Simulation summary

| compound | symmetry | system | functional | result | experiment |
|---|---|---|---|---|---|
| NaMnSi2O6 | #15 | Ni on the Mn site (Ni_Mn), 1 in 4 | hybrid DFT (HSE06) | a-axis lattice constant 9.623 Å; b-axis length 8.759 Å; lattice parameter c 5.297 Å; average distance from the dopant site to its 6 nearest neighbors 2.085 Å; relative change in mean atomic volume -0.357 % | - |
| SrB2NbO6 | R-3 | - | DFT (r2SCAN) | a-axis lattice constant 5.057 Å; lattice parameter c 16.11 Å | - |
| Ti10Si7 | P-31m | Al substituting for Si (12-fold site), 1 in 14 | DFT (r2SCAN) | a-axis lattice constant 7.570 Å; lattice parameter c 5.228 Å; average distance from the dopant site to its 12 nearest neighbors 2.820 Å; relative change in mean atomic volume 0.790 % | - |
| Nb5TiC6 | C2/m | - | DFT (r2SCAN) | a-axis lattice constant 5.463 Å; b-axis length 9.456 Å; lattice parameter c 5.458 Å; density 7.302 g/cc; average distance from each atom to its closest neighbor 2.212 Å; lattice angle β of the conventional cell 109.5 degrees | - |
| LaY4LuO9 | #8 | Cl on the O site (Cl_O) (next to 2 La and 3 Y), 1 in 27 | DFT (r2SCAN) | a-axis lattice constant 13.88 Å; b-axis length 3.567 Å; lattice parameter c 8.757 Å; average distance from the dopant site to its 5 nearest neighbors 2.790 Å; relative change in mean atomic volume 1.579 % | - |
| Li2Nb2Se3S | #156 | - | DFT (r2SCAN) | a-axis lattice constant 3.483 Å; lattice parameter c 13.42 Å; density 5.522 g/cc; average distance from each atom to its closest neighbor 2.591 Å; shortest interatomic distance 2.528 Å | - |
| Ga3Al4As7 | #8 | - | DFT (r2SCAN) | a-axis lattice constant 28.65 Å; b-axis length 4.015 Å; lattice parameter c 5.669 Å | - |
| Hf2Zn2Ga | #127 | - | DFT (r2SCAN) | a-axis lattice constant 6.441 Å; lattice parameter c 4.151 Å; density 10.75 g/cc; average distance from each atom to its closest neighbor 2.569 Å; shortest interatomic distance 2.404 Å | - |
| Cd3HgS2Te2 | Amm2 | Au substituting for Cd (site 1 of 2), 1 in 12 | DFT (r2SCAN) | a-axis lattice constant 4.382 Å; b-axis length 8.690 Å; lattice parameter c 12.55 Å; average distance from the dopant site to its 4 nearest neighbors 2.619 Å; relative change in mean atomic volume -0.973 % | - |
| YSc2Zn | #123 | - | DFT (r2SCAN) | a-axis lattice constant 3.352 Å; lattice parameter c 8.482 Å | - |
| Al2CS | #115 | Ge on the C site (Ge_C), 1 in 8 | DFT (r2SCAN) | a-axis lattice constant 3.505 Å; lattice parameter c 5.170 Å; average distance from the dopant site to its 4 nearest neighbors 2.353 Å; relative change in mean atomic volume 4.720 % | - |
| TaSSe | - | two-dimensional crystal | DFT (r2SCAN) | a-axis lattice constant 3.405 Å; thickness excluding van der Waals radii 3.203 Å | - |
| Ba2YInSe5 | #4 | Bi on the Se site (Bi_Se) (next to 1 Y), 1 in 20 | DFT (r2SCAN) | a-axis lattice constant 4.277 Å; b-axis length 13.66 Å; lattice parameter c 9.737 Å; relative change in mean atomic volume 1.344 % | - |
| NiPtAgCuAl4 | #25 | - | DFT (r2SCAN) | a-axis lattice constant 3.823 Å; b-axis length 3.859 Å; lattice parameter c 7.653 Å; density 7.841 g/cc; average distance from each atom to its closest neighbor 2.551 Å; mean interatomic distance between platinum and its 12 nearest neighbouring atoms 2.662 Å | - |
| La2ScRh4P3 | #115 | - | DFT (r2SCAN) | a-axis lattice constant 4.037 Å; lattice parameter c 10.85 Å | - |
| Y9In3N2 | #164 | O on the N site (O_N), 1 in 4 | DFT (r2SCAN) | a-axis lattice constant 6.832 Å; lattice parameter c 8.390 Å; average distance from the dopant site to its 6 nearest neighbors 2.408 Å; relative change in mean atomic volume -0.331 % | - |
| ordered Ga0.2Al0.8N | #82 | - | hybrid DFT (HSE06) | a-axis lattice constant 6.942 Å; lattice parameter c 4.392 Å; density 3.886 g/cc; average distance from each atom to its closest neighbor 1.894 Å; shortest interatomic distance 1.887 Å | - |
| disilver dichromate (Ag2Cr2O7) | #2 | Pb on the Ag site (Pb_Ag) (5-fold site), 1 in 8 | DFT (r2SCAN) | a-axis lattice constant 6.859 Å; b-axis length 6.971 Å; lattice parameter c 7.093 Å; average distance from the dopant site to its 5 nearest neighbors 2.504 Å; relative change in mean atomic volume 1.764 % | - |
| TiAl3 | R-3m | - | DFT (r2SCAN) | a-axis lattice constant 2.905 Å; lattice parameter c 26.91 Å | - |
| Pt2ZnSi2 | #12 | - | DFT (r2SCAN) | a-axis lattice constant 5.479 Å; b-axis length 6.837 Å; lattice parameter c 4.507 Å; lattice angle β of the conventional cell 108.0 degrees | - |
| hcp elemental ruthenium | #194 | Gd substitutional (Gd_Ru), 1 in 36 | DFT-PBEsol | a-axis lattice constant 2.707 Å; lattice parameter c 4.282 Å; average distance from the dopant site to its 12 nearest neighbors 2.763 Å; relative change in mean atomic volume 2.006 % | - |
| germanium carbide (GeC) | #156 | Al on the Ge site (Al_Ge) (site 5 of 5), 1 in 15 | DFT (r2SCAN) | a-axis lattice constant 3.229 Å; lattice parameter c 13.24 Å; average distance from the dopant site to its 4 nearest neighbors 2.001 Å; relative change in mean atomic volume 0.155 % | - |
| La5Rh2In | #69 | Pt on the Rh site (Pt_Rh), 1 in 8 | DFT-PBEsol | a-axis lattice constant 11.34 Å; b-axis length 11.23 Å; lattice parameter c 13.99 Å; average distance from the dopant site to its 9 nearest neighbors 3.082 Å; relative change in mean atomic volume 0.311 % | - |
| Ti3Ir | #225 | - | DFT (r2SCAN) | a-axis lattice constant 6.263 Å | - |
| CsInBr3 | #2 | - | DFT-PBEsol | a-axis lattice constant 6.070 Å; b-axis length 7.981 Å; lattice parameter c 9.255 Å | - |
| ordered InAs0.375Sb0.625 | #8 | - | DFT (r2SCAN) | a-axis lattice constant 7.826 Å; b-axis length 4.521 Å; lattice parameter c 29.67 Å | - |
| Mg2BeCd3Te6 | #156 | - | hybrid DFT (HSE06) | a-axis lattice constant 4.505 Å; lattice parameter c 22.29 Å | - |
| BaMg2Ge2 | #139 | - | DFT (r2SCAN) | a-axis lattice constant 4.664 Å; lattice parameter c 11.38 Å; density 4.445 g/cc; average distance from each atom to its closest neighbor 2.881 Å; shortest interatomic distance 2.640 Å | a = 4.67, c = 11.33 Å (ThCr2Si2 type) |
| HfRh6Al5 | #12 | - | DFT (r2SCAN) | a-axis lattice constant 4.246 Å; b-axis length 12.73 Å; lattice parameter c 6.190 Å | - |
| Nb3Au | Pm-3n | Zr substituting for Au, 12.5% Zr | DFT (r2SCAN) | a-axis lattice constant 5.236 Å; average distance from the dopant site to its 12 nearest neighbors 2.953 Å; relative change in mean atomic volume 1.112 % | - |
| AgIn3P2Te2 | #115 | Ge on the P site (Ge_P), 25% Ge | DFT (r2SCAN) | a-axis lattice constant 4.322 Å; lattice parameter c 12.83 Å; average distance from the dopant site to its 4 nearest neighbors 2.603 Å; relative change in mean atomic volume 1.079 % | - |
| ordered In0.8Ga0.2As | #119 | - | hybrid DFT (HSE06) | a-axis lattice constant 4.258 Å; lattice parameter c 30.16 Å; density 5.489 g/cc; average distance from each atom to its closest neighbor 2.597 Å; shortest interatomic distance 2.514 Å | - |